DFT results

[hybrid DFT (HSE06)] Zr6C3N2 in C2/m: calculated band gap E_g = 0.0 eV
[DFT (r2SCAN)] Sc6RuBi2 in P-62m, neutral Sc vacancy (12-fold site), 27-atom cell, from the pure elements: energy of formation = 2.0 eV
[r2SCAN+D3(BJ)] PtNb2S6 in C2/m: calculated band gap E_g = 0.0 eV
[DFT (r2SCAN)] Ti4RuCoCu2 in P4mm, (1 1 0)-oriented surface, 6.5 Å film (remark: doubtful: it includes the strain energy of another functional's geometry): specific surface energy = 2.0 J m-2